Computed values

With PBEsol+U, we obtain for the TiO (11-20) surface (space group P-6m2, no. 187) (slab thickness = 4.2 Å) a work function of 3.57 eV. When TiO (phase not stated) is measured, the work function is 4.7 eV (photoemission spectroscopy).
With GGA-PBEsol, we obtain for the SnMn3 (0001) surface (space group P63/mmc, no. 194) (slab thickness = 4.2 Å) a surface energy of 1.83 J/m2.
Calculations on Cd substituting for Li in Li2PbTa2O7 (space group I4/mmm) (1 in 4) with GGA-PBE (remark: doubtful: it includes the strain energy of another functional's geometry) yield a substitution energy of 3.70 eV.
With r²SCAN, we obtain for a neutral Sn-on-C antisite (next to 4 Si) in SnSi4C5 (space group I-4) (40-atom cell, from the pure elements) a formation energy of 7.01 eV.
Calculations on a Rb-for-Ba substitution in PtBaSi3 (space group I4mm, no. 107) (1 of 5 replaced) with revPBE (remark: doubtful: it includes the strain energy of another functional's geometry) yield a substitution energy of 2.38 eV.
Calculations on GaInNAs (space group P3m1, no. 156) with GGA-PBE yield a formation energy of 0.22 eV/atom.
Calculations on Hf2ZrTi2N5 (space group C2/m) with PET-OMAD-S (machine-learned potential) yield a bulk modulus of 256 GPa.
Calculations on Pd3In2PCl (space group R3m) with GGA-PBEsol yield a lattice constant a of 5.710 Å and a lattice constant c of 13.82 Å.
With BLYP, we obtain for the MoW2 (001) surface (space group I4/mmm, no. 139) (slab thickness = 18.9 Å) a density of states within about 0.2 eV of the Fermi level of 0.813 states/eV per atom.
With r²SCAN, we obtain for ordered Ca0.5Ba0.5ZrO3 (space group Amm2, no. 38) a volume of 14.3 Å³/atom.
Calculations on Al3NiRhIr (space group P4mm, no. 99) with PET-OMat-S (machine-learned potential) yield a formation energy of -0.89 eV/atom.
With GGA-PBE, we obtain for neutral Ge on the Co site (next to 6 Co, 1 Ge and 6 Si) in ordered CoGe0.25Si0.75 (space group R3, no. 146) (vs. pure elements, 32 atoms/cell) (remark: doubtful: it includes the strain energy of another functional's geometry) a formation energy of 4.62 eV.